DFT results

intermetallic Ta$_{3}$CuAl$_{2}$ (space group P2/m, No. 10) was studied in PET-OMat-S (machine-learned potential), where its bulk modulus equals 158 GPa. the strontium calcium silicide SrCaSi (space group F$\bar{4}$3m, No. 216) was studied in HSE06, where its bulk modulus equals 35 GPa. Na2AcLuSe4 (space group P2/m) was studied in SevenNet-0 (machine-learned potential), where its bulk modulus equals 36 GPa. BeZn2SeTe2 (space group P63mc) was studied in MACE-MPA-0 (machine-learned potential), where its bulk modulus equals 54 GPa.